crystal	space group	system	method	remark	electron band mass [m₀]
MoW3S8	Imm2	-1.5% [100] uniaxial strain	rev-vdW-DF2	doubtful	0.55